Simulation summary

Crystal	Symmetry	Case	Functional	Remark	Transition level ε(+3/+2) measured from the VBM [eV]	Transition level ε(+3/+2) measured down from the CBM [eV]
2H-MoSe2	P63/mmc	interstitial Ta	r2SCAN+rVV10 with HSE06 band edges	a lower state may be missing; spin-orbit coupling matters here, and is left out; less sure for a partly filled d or f shell; a charge may not be stable	0.28	1.11